DFT results

GGA-PBEsol run on Cu3In2AlO6 [C2/m], +2% uniaxial strain along [100] finished: unit-cell parameter a = 11.81 Å, cell length b = 3.117 Å, lattice parameter c = 9.288 Å, D_calc = 6.020 g/cc, avg. NN distance r_NN = 1.911 Å, shortest O–X distance (X in the first shell) = 1.820 Å
GGA-PBEsol run on NbTiCrN3 [P-3m1, #164], +3.6% uniaxial deformation along [0001] finished: unit-cell parameter a = 2.974 Å, lattice parameter c = 14.94 Å, D_calc = 6.817 g/cc, avg. NN distance r_NN = 2.104 Å, shortest N–X distance (X in the first shell) = 2.059 Å, distance from nitrogen to the furthest atom in its first coordination sphere = 2.194 Å
PBE+D3(BJ) run on Mo2Se3Te [P3m1, #156], -1.5% uniaxial deformation along [0001] finished: unit-cell parameter a = 3.335 Å, lattice parameter c = 12.77 Å, D_calc = 7.509 g/cc, avg. NN distance r_NN = 2.561 Å, shortest Te–X distance (X in the first shell) = 2.701 Å, distance from tellurium to the furthest atom in its first coordination sphere = 2.701 Å
GGA-PBEsol run on ZnPb2N2 [I4/mmm, #139] finished: unit-cell parameter a = 3.886 Å, lattice parameter c = 11.88 Å, D_calc = 9.396 g/cc, avg. NN distance r_NN = 2.014 Å